Task: estimate the HSE06 result for Ni on Al's site in α-Al2O3 (R-3c) (charge 0, spin 1/2, about C1 symmetry, nucleus: O with 3 Al at 1.84 to 1.96 Å and 1 Ni at 2.01 Å, 2.01 Å from the atom with the most spin).
Answer: ¹⁷O A_iso -43.9 MHz, A_dip(¹⁷O) (A∥ = A_iso + 2A_dip) -12.7 MHz, nuclear quadrupole coupling constant of ¹⁷O 2.68 MHz, EFG asymmetry parameter η 0.46, atomic spin population (Voronoi partitioning) 0.066 electrons and site-projected net spin of s character (PAW sphere) 0.005 electrons